First-principles data

- trigonal Te (space group P3₁21): r²SCAN (remark: doubtful: two programs disagree under PBEsol) linear thermal expansion coefficient parallel to the c axis at room temperature -7.848 ppm/K; vs measured: linear thermal expansion coefficient -1.6 10⁻⁶/K (trigonal, single crystal, along c, 293 to 373 K)